Y4GeBi2Te (P2/m), neutral Bi vacancy (site 1 of 2), 32-atom cell by DFT (LDA) -> DOS within ~0.4 eV of E$_F$ 0.310 states/eV per atom
Pt$_5$Au (P4/mmm, #123), Ni$_{\mathrm{Pt}}$ defect (site 3 of 3), 1/20 substitution by DFT (PBEsol) -> DOS within ~0.4 eV of E$_F$ 1.322 states/eV per atom, near-E$_F$ spin polarization -7.16 %, total spin magnetic moment of the cell 1.857 μ_B, largest single-site spin moment (m$_{max}$) 0.784 μ_B
Cr$_2$AlC (R3m, #160) by hybrid DFT (HSE06) -> DOS within ~0.4 eV of E$_F$ 0.358 states/eV per atom
Sc$_3$RuCoAl$_4$ (P$\bar{6}$, #174) by DFT (r2SCAN) -> DOS within ~0.4 eV of E$_F$ 0.535 states/eV per atom
LaAgZn$_2$ (Fm$\bar{3}$m, #225), neutral V$_{\mathrm{Zn}}$ defect, 32-site supercell by HSEsol -> DOS within ~0.4 eV of E$_F$ 0.427 states/eV per atom
cubic Laves phase NbCr$_2$, Cd$_{\mathrm{Nb}}$ defect, 1/8 substitution by hybrid DFT (HSE06) -> DOS within ~0.4 eV of E$_F$ 0.528 states/eV per atom
MoPd4 (I4/m), neutral Mo vacancy, 30-atom cell by r2SCAN+D3(BJ) -> DOS within ~0.4 eV of E$_F$ 0.848 states/eV per atom
NaFeH3 (P63/mmc) by DFT (r2SCAN) (remark: doubtful: the cell's symmetry or starting geometry may have kept it from a lower structure) -> DOS within ~0.4 eV of E$_F$ 0.329 states/eV per atom, near-E$_F$ spin polarization -61.57 %, largest single-site spin moment (m$_{max}$) 1.960 μ_B
YTaCo4B4 (P4/mmm), neutral Co vacancy, 40-atom cell by OFR2 -> DOS within ~0.4 eV of E$_F$ 0.538 states/eV per atom
LaAgSi (Cmcm, #63) by DFT (r2SCAN) -> DOS within ~0.4 eV of E$_F$ 0.385 states/eV per atom, G$_{VRH}$ 47.12 GPa, Young's modulus (Voigt–Reuss–Hill average) 118.3 GPa, Poisson's ratio (Hill) 0.255, longitudinal acoustic velocity (polycrystalline average) 4.721 km s⁻¹, shear sound speed (polycrystalline) 2.708 km s⁻¹
Sc$_3$Cu$_4$Sn$_2$ (P31m, #157), neutral Sn$_{\mathrm{Sc}}$ defect, 27-site supercell by r2SCAN+SOC -> DOS within ~0.4 eV of E$_F$ 0.502 states/eV per atom
Sc$_3$Cu$_2$Ga$_3$ (Cmcm, #63), Ge$_{\mathrm{Ga}}$ defect (10-fold site), 1/18 substitution by r2SCAN+SOC -> DOS within ~0.4 eV of E$_F$ 0.552 states/eV per atom